Calculated properties

Crystal	Space group	System	Functional	Remark	Result
hcp-Zr symmetric tilt GB, GB plane (10-16), tilt axis [1-210]	-	-	RPBE	not checked against measurements	work of separation into two free surfaces 2.53 J m-2
S-segregated Ru(0001)/wz-AlN(000-1) coincidence interface, N-terminated	-	energetically preferred site, 0.76 nm² of interface per solute atom, 4:3 surface cells matched at 30°, mismatch strain of 0.5% and 0.5% taken up by AlN	r2SCAN meta-GGA	an idealized interface, with no sites tried inside the AlN	shortest S–Ru interatomic distance involving the solute 2.40 angstrom; shortest S–N interatomic distance involving the solute 3.08 angstrom; QTAIM charge of the S solute -0.50 e; S solute Voronoi volume 13.4 Å^3
HfO2	-	recoiling O atom, monoclinic baddeleyite structure, axes a < b < c, β = 99°, bonded to 3 Hf, 192-atom cell at 0 K, kicked about 3° off [100], 34° from pointing at a bonded neighbour, on a line that passes 1.1 Å from the O atom 2.8 Å ahead, one trajectory after a recoil of 27.1 eV	RPBE on r²SCAN geometries	not checked against measurements	E_stored (relaxed defect configuration) 4.77 eV
bare m-ZrO2(-111) surface	-	C atom (bonded to 3 H and N; C-N 1.45 Å) of intact adsorbed Ti(NMe2)4, coverage 0.75 × 10¹⁴ cm⁻²	HSE06 ΔSCF on r²SCAN+rVV10 geometries	not checked against measurements	C 1s core-level shift referenced to C with 3 H neighbours and one N neighbour in Ti(NMe2)4 vapour, averaged over 8 such atoms -0.15 eV
Hf	No. 194	Sn_{Hf} defect	optB86b-vdW on r²SCAN geometries	not checked against measurements	dissolution energy of Sn, referenced to bulk Sn -0.80 eV
interstitial O in amorphous In-Ga oxide (In:Ga = 1:5)	-	at a site where it rests at charge 0 as a peroxide ion, with O bonded to Ga at 2.00 Å, Ga at 2.02 Å, and O bonded to Ga at 1.86 Å, In at 2.52 Å	r2SCAN meta-GGA	a learned potential made the glass; not checked against measurements, and a related check on crystals missed; a single hole may be bound too weakly; one site in one model; includes a lasting rearrangement of the glass	effective electron correlation energy (U) -0.59 eV
the reaction SiHCl3* → SiHCl2* + Cl* on Si-terminated C54-TiSi2(111) precovered with 8.8 Si per nm²	-	1.36 nm² cell	rev-vdW-DF2	this method missed its lab check on clean surfaces' barriers	Ea from the adsorbed reactant 0.83 eV; reverse activation energy relative to the separately adsorbed products 1.30 eV; ETS − E(gas-phase reactant) 0.44 eV
gaseous WF4Cl	-	name: chlorotetrafluorotungsten	G0W0@ωB97X-D3(BJ)//ωB97X-D3(BJ)	not checked against measurements	vertical ionization energy from occupied level 7 (counted from the HOMO, degenerate levels as one) 15.0 eV; vertical ionization energy from occupied level 8 (counted from the HOMO, degenerate levels as one) 15.1 eV; vertical ionization energy from occupied level 9 (counted from the HOMO, degenerate levels as one) 15.2 eV; vertical ionization energy from occupied level 10 (counted from the HOMO, degenerate levels as one) 15.5 eV; vertical ionization energy from occupied level 11 (counted from the HOMO, degenerate levels as one) 15.6 eV; vertical ionization energy from occupied level 12 (counted from the HOMO, degenerate levels as one) 16.1 eV
hydroxylated α-Al2O3(0001) with a bridging OH density of 15.3 nm⁻²	-	band of the rock of CH2 bonded to C and Zn (one mode per cell) at the reacting site after the step O-SiMe3* + ZnEt2 → O-ZnEt* + SiMe3Et (earlier: SiMe3(NMe2) binds at O-H and loses NMe2 as HNMe2), 1.4 nm² surface cell	r²SCAN+rVV10	such values missed their lab check in r2SCAN+rVV10; the product may have lower forms	harmonic normal-mode frequency 630 cm^-1
α-quartz SiO2(10-10) surface with 7.6 vicinal Si-OH groups per nm²	-	etch step (*O)3Si(OH) + HF(g) + NH3(g) → (*O)3SiF + H2O(g) + NH3(g) (HF replacing OH, with NH3 as the proton's relay), cell area 1.31 nm²	HSE06-D3(BJ)//r²SCAN+rVV10 with a CCSD(T) cluster correction	r2SCAN+rVV10 missed its lab check on barriers; a higher saddle may lie on the way; the saddle covers only a later part of the step	ΔETS vs. isolated reactants -0.29 eV
4H-SiC	-	B_{Si}–Al_{Si} center, lowest formation energy configuration for each q	HSE06 hybrid DFT	it may have changed its form; not checked against measurements	Fermi level above EV at which the stable charge state changes between 0 and -1, with -2% biaxial strain in the (001) plane 0.315 eV
diamond cubic Si	Fd-3m	N on Si's site next to Se on Si's site, in its lowest form at each charge	HSE06 hybrid DFT	-	charge-state transition level (1+/0) referenced to the VBM 1.06 eV; pressure derivative of the (+1/0) level position above the valence-band maximum -10 meV/GPa; pressure dependence of the (+1/0) level depth below EC, d(EC − ET)/dP -8 meV/GPa
wurtzite AlN	P63mc	C on N's site next to Ga on Al's site, charge 0, spin 1/2, about C1 symmetry, nucleus: Ga with 1 C at 1.93 Å and 3 N at 1.95 to 1.96 Å, part of the defect, 1.93 Å from the atom with the most spin	HSE06 hybrid DFT	-	⁶⁹Ga quadrupole coupling constant -26.3 MHz; ηQ 0.24; local spin population from Voronoi analysis -0.002 electrons; integrated s spin density inside the atomic PAW sphere -0.005 electrons; l = 1 component of the spin population in the atom's PAW sphere -0.010 electrons; integrated d spin density inside the atomic PAW sphere 0.010 electrons
one N2 molecule on free-standing graphene with a divacancy	-	-	RPBE-D3(0) on r²SCAN+rVV10 geometries	r2SCAN+rVV10 missed its lab check on the few such cases measured; the molecule can also react with the sheet	E(physisorbed system) − E(clean surface) − E(free adsorbate) -0.111 eV
bare bixbyite Y2O3(111)	-	reaction YCl3(DME)* + 3 H* (on O) → Y vacancy holding 3 H + YCl3(DME)(g) (DME = 1,2-dimethoxyethane) at a top Y atom (originally bonded to 5 O), 1.94 nm² cell	r²SCAN+rVV10	not checked against measurements; a state may be metastable	etch product desorption energy 6.47 eV
non-crystalline In–Ga–Zn oxide with [In]:[Ga]:[Zn] = 2:3:1	-	O atom (neighbours Ga at 1.82 Å (which has 4 O), Ga at 1.93 Å (5 O), In at 2.19 Å (5 O), Zn at 2.31 Å (5 O); 2.58 Å from the defect) at an O vacancy (charge +2; the missing O was bonded to 2 In, 1 Ga and 1 Zn; nearest metals In at 2.3 Å, Zn at 2.3 Å, In at 2.9 Å, Ga at 2.9 Å and Ga at 3.4 Å)	r²SCAN with a full core hole	such values missed their lab check; a learned potential made the glass	O K-edge XANES onset shift (same atom, with defect minus without) -0.01 eV; change in oxygen K-edge X-ray absorption centroid energy from that of the same atom without the defect 0.12 eV